When the gas-phase ligand exchange In(CH3)3 + Al(CH3)2Cl → In(CH3)2Cl + Al(CH3)3 is calculated with collision-limit rate theory on r2SCAN-D4//ωB97X-D3(BJ) (remark: not checked against measurements; no saddle was found, and the real rate may be far lower), the log10 of the upper-bound bimolecular rate constant in cm³/(molecule·s) at 100 °C (high-pressure limit) is -11.2, the log10 of the upper-bound bimolecular rate constant in cm³/(molecule·s) at 200 °C (high-pressure limit) is -10.9, the log10 of the upper-bound bimolecular rate constant in cm³/(molecule·s) at 300 °C (high-pressure limit) is -10.7 and the log10 of the upper-bound bimolecular rate constant in cm³/(molecule·s) at 400 °C (high-pressure limit) is -10.6. We ran collision-limit rate theory on ωB97M-V//ωB97X-D3(BJ) on the homogeneous gas-phase protolytic reaction between AlF3 and N2H4 producing Al(NH2NH)F2 and HF (remark: this method missed its lab check on rates; no saddle was found, and the real rate may be far lower; the pair may be trapped as a complex) and found that its log10 of the upper-bound bimolecular rate constant in cm³/(molecule·s) at 100 °C (high-pressure limit) is -18.7, its log10 of the upper-bound bimolecular rate constant in cm³/(molecule·s) at 200 °C (high-pressure limit) is -16.7, its log10 of the upper-bound bimolecular rate constant in cm³/(molecule·s) at 300 °C (high-pressure limit) is -15.4 and its log10 of the upper-bound bimolecular rate constant in cm³/(molecule·s) at 400 °C (high-pressure limit) is -14.4. We ran collision theory for hard spheres 5 Å across on the vapor-phase oxidative addition (OA) step RhCl(PF3) + HCl → RhHCl2(PF3) (remark: not checked against measurements; no saddle was found, and the real rate may be far lower; needs a change of spin, so may be far slower; may be far slower at low pressure) and found that its log₁₀ k∞ at 100 °C (upper limit, singlet PES, k∞ in cm³ molec⁻¹ s⁻¹) is -9.4, its log₁₀ k∞ at 200 °C (upper limit, singlet PES, k∞ in cm³ molec⁻¹ s⁻¹) is -9.4, its log₁₀ k∞ at 300 °C (upper limit, singlet PES, k∞ in cm³ molec⁻¹ s⁻¹) is -9.3 and its log₁₀ k∞ at 400 °C (upper limit, singlet PES, k∞ in cm³ molec⁻¹ s⁻¹) is -9.3. We ran collision-limit rate theory on ωB97M-V//ωB97X-D3(BJ) on the homogeneous gas reaction MoO2I2 + SiH3 → MoO2I + SiH3I (abstraction route) (remark: not checked against measurements; no saddle was found, and the real rate may be far lower) and found that its log10 of the upper-bound bimolecular rate constant in cm³/(molecule·s) at 100 °C (high-pressure limit) is -9.4, its log10 of the upper-bound bimolecular rate constant in cm³/(molecule·s) at 200 °C (high-pressure limit) is -9.3, its log10 of the upper-bound bimolecular rate constant in cm³/(molecule·s) at 300 °C (high-pressure limit) is -9.3 and its log10 of the upper-bound bimolecular rate constant in cm³/(molecule·s) at 400 °C (high-pressure limit) is -9.3. When gas-phase ligand exchange between CuCl and AlI3 to form CuI and AlClI2 is calculated with collision theory for hard spheres 5 Å across (remark: not checked against measurements; no saddle was found, and the real rate may be far lower; the pair may be trapped as a complex), the log10 of the upper-bound bimolecular rate constant in cm³/(molecule·s) at 100 °C (high-pressure limit) is -9.6, the log10 of the upper-bound bimolecular rate constant in cm³/(molecule·s) at 200 °C (high-pressure limit) is -9.6, the log10 of the upper-bound bimolecular rate constant in cm³/(molecule·s) at 300 °C (high-pressure limit) is -9.5 and the log10 of the upper-bound bimolecular rate constant in cm³/(molecule·s) at 400 °C (high-pressure limit) is -9.5. When the vapor-phase oxidative addition (OA) step Co(CH2CHCH2)(CO)2 + SiH2Cl2 → CoH(CH2CHCH2)(SiHCl2)(CO)2 is calculated with collision-limit rate theory on r2SCAN-D4//ωB97X-D3(BJ) (remark: the same calculation in ωB97M-V missed its lab check on rates; no saddle was found, and the real rate may be far lower; a species has a lower, rearranged form; may be far slower at low pressure; the bond is only partly broken in the product), the log10 of the upper-bound bimolecular rate constant in cm³/(molecule·s) at 100 °C (high-pressure limit) is -9.6, the log10 of the upper-bound bimolecular rate constant in cm³/(molecule·s) at 200 °C (high-pressure limit) is -9.6, the log10 of the upper-bound bimolecular rate constant in cm³/(molecule·s) at 300 °C (high-pressure limit) is -10.2 and the log10 of the upper-bound bimolecular rate constant in cm³/(molecule·s) at 400 °C (high-pressure limit) is -10.8. We ran collision-limit rate theory on r2SCAN-D4//ωB97X-D3(BJ) on the gas-phase ligand exchange TiI4 + BH3 → TiHI3 + BH2I (remark: not checked against measurements; no saddle was found, and the real rate may be far lower) and found that its log10 of the upper-bound bimolecular rate constant in cm³/(molecule·s) at 100 °C (high-pressure limit) is -21.9, its log10 of the upper-bound bimolecular rate constant in cm³/(molecule·s) at 200 °C (high-pressure limit) is -18.7, its log10 of the upper-bound bimolecular rate constant in cm³/(molecule·s) at 300 °C (high-pressure limit) is -16.6 and its log10 of the upper-bound bimolecular rate constant in cm³/(molecule·s) at 400 °C (high-pressure limit) is -15.1. We ran collision-limit rate theory on r2SCAN-D4//ωB97X-D3(BJ) on the gas-phase protolysis ZnCl2 + HN(CH3)2 → Zn(N(CH3)2)Cl + HCl (remark: the same calculation in ωB97M-V missed its lab check on rates; no saddle was found, and the real rate may be far lower) and found that its log10 of the upper-bound bimolecular rate constant in cm³/(molecule·s) at 100 °C (high-pressure limit) is -25.0, its log10 of the upper-bound bimolecular rate constant in cm³/(molecule·s) at 200 °C (high-pressure limit) is -21.7, its log10 of the upper-bound bimolecular rate constant in cm³/(molecule·s) at 300 °C (high-pressure limit) is -19.6 and its log10 of the upper-bound bimolecular rate constant in cm³/(molecule·s) at 400 °C (high-pressure limit) is -18.0. We ran collision-limit rate theory on CCSD(T)//ωB97X-D3(BJ) on gas-phase ligand exchange between ZrF4 and Al(C2H5)3 to form Zr(C2H5)F3 and Al(C2H5)2F (remark: not checked against measurements; no saddle was found, and the real rate may be far lower; the pair may be trapped as a complex) and found that its log10 of the upper-bound bimolecular rate constant in cm³/(molecule·s) at 100 °C (high-pressure limit) is -9.8, its log10 of the upper-bound bimolecular rate constant in cm³/(molecule·s) at 200 °C (high-pressure limit) is -9.7, its log10 of the upper-bound bimolecular rate constant in cm³/(molecule·s) at 300 °C (high-pressure limit) is -9.6 and its log10 of the upper-bound bimolecular rate constant in cm³/(molecule·s) at 400 °C (high-pressure limit) is -9.5. We ran collision theory for hard spheres 5 Å across on the gas-phase oxidative addition Ir(EtCp) + HCl → IrH(EtCp)Cl (remark: not checked against measurements; no saddle was found, and the real rate may be far lower; needs a change of spin, so may be far slower; may be far slower at low pressure) and found that its log₁₀ k∞ at 100 °C (upper limit, singlet PES, k∞ in cm³ molec⁻¹ s⁻¹) is -9.4, its log₁₀ k∞ at 200 °C (upper limit, singlet PES, k∞ in cm³ molec⁻¹ s⁻¹) is -9.4, its log₁₀ k∞ at 300 °C (upper limit, singlet PES, k∞ in cm³ molec⁻¹ s⁻¹) is -9.3 and its log₁₀ k∞ at 400 °C (upper limit, singlet PES, k∞ in cm³ molec⁻¹ s⁻¹) is -9.3. We ran collision-limit rate theory on PBE0-D3(BJ)//ωB97X-D3(BJ) on the gas-phase protolysis HfF4 + N2H4 → Hf(NH2NH)F3 + HF (remark: the same calculation in ωB97M-V missed its lab check on rates; no saddle was found, and the real rate may be far lower; a second search found a slower path, over a saddle) and found that its log10 of the upper-bound bimolecular rate constant in cm³/(molecule·s) at 100 °C (high-pressure limit) is -17.8, its log10 of the upper-bound bimolecular rate constant in cm³/(molecule·s) at 200 °C (high-pressure limit) is -16.0, its log10 of the upper-bound bimolecular rate constant in cm³/(molecule·s) at 300 °C (high-pressure limit) is -14.9 and its log10 of the upper-bound bimolecular rate constant in cm³/(molecule·s) at 400 °C (high-pressure limit) is -14.0. We ran collision theory for hard spheres 5 Å across on the homogeneous gas reaction MoOCl4 + SiH3 → MoOCl3 + SiH3Cl (abstraction route) (remark: not checked against measurements; no saddle was found, and the real rate may be far lower; one step's saddle wasn't found in DFT) and found that its log10 of the upper-bound bimolecular rate constant in cm³/(molecule·s) at 100 °C (high-pressure limit) is -9.4, its log10 of the upper-bound bimolecular rate constant in cm³/(molecule·s) at 200 °C (high-pressure limit) is -9.3, its log10 of the upper-bound bimolecular rate constant in cm³/(molecule·s) at 300 °C (high-pressure limit) is -9.3 and its log10 of the upper-bound bimolecular rate constant in cm³/(molecule·s) at 400 °C (high-pressure limit) is -9.2.